DFT (LDA) gives a neutral C vacancy in Zr3TaC2N2 (R-3m) (32-atom cell) an electronic density of states near the Fermi level (within about 0.4 eV) of 0.304 states/eV per atom.
MVS predicts that Y4AlSe2 (P21/m) has an electronic density of states near the Fermi level (within about 0.4 eV) of 0.606 states/eV per atom.